{"compound": "monoclinic Mg2Cd3ZnTe6", "space_group": "No. 8", "system": "neutral vacancy on the Mg sublattice (site 2 of 2), supercell of 36 atoms", "method": "r²SCAN", "average nearest-neighbor outward relaxation at the defect site [angstrom]": -0.159, "largest host-atom relaxation distance [angstrom]": 0.261}
{"compound": "trigonal ZrNi8Zn3", "space_group": "No. 156", "system": "neutral Zr-on-Ni antisite defect (site 2 of 4), supercell of 36 atoms", "method": "r²SCAN", "average nearest-neighbor outward relaxation at the defect site [angstrom]": 0.079, "largest host-atom relaxation distance [angstrom]": 0.154}